DFT results

At the optB86b-vdW on r²SCAN geometries level, dissolved Au in CuAl2 [I4/mcm] (chemical potentials bounded by the elemental phases or spontaneous vacancy formation, competing compounds not considered) (remark: the same calculation in r2SCAN missed its lab check; this route is in doubt) shows an equilibrium activation energy for diffusion by the Al vacancy mechanism, relative to its most stable site (Cu-rich limit) of 1.39 eV and an equilibrium activation energy Q for diffusion via Al vacancies in the Al-rich limit, measured from its lowest-energy site of 2.34 eV.

According to PBEsol on r²SCAN geometries, dissolved Ir in Al3Sc [Pm-3m] (chemical potentials bounded by the elemental phases or spontaneous vacancy formation, competing compounds not considered) (remark: the same calculation in r2SCAN missed its lab check) has an equilibrium activation energy Q for diffusion via Al vacancies in the Al-rich limit, measured from its lowest-energy site of 3.57 eV and an equilibrium activation energy for diffusion by the Al vacancy mechanism, relative to its most stable site (Sc-rich limit) of 2.94 eV.

At the r2SCAN level, dissolved Ta in TiAl3 [I4/mmm] (rich limits set by the pure elements or spontaneous vacancies, ignoring other compounds) (remark: this method missed its lab check; this route is in doubt) shows an equilibrium activation energy for diffusion by the Al vacancy mechanism, relative to its most stable site (Ti-rich limit) of 3.17 eV and an equilibrium activation energy Q for diffusion via Al vacancies in the Al-rich limit, measured from its lowest-energy site of 5.95 eV.

According to RPBE on r²SCAN geometries, dissolved Ru in NiAl [Pm-3m] (rich limits set by the pure elements or spontaneous vacancies, ignoring other compounds) (remark: the same calculation in r2SCAN missed its lab check; this route is in doubt) has an equilibrium activation energy for diffusion by the Al vacancy mechanism, relative to its most stable site (Ni-rich limit) of 3.14 eV and an equilibrium activation energy Q for diffusion via Al vacancies in the Al-rich limit, measured from its lowest-energy site of 6.26 eV.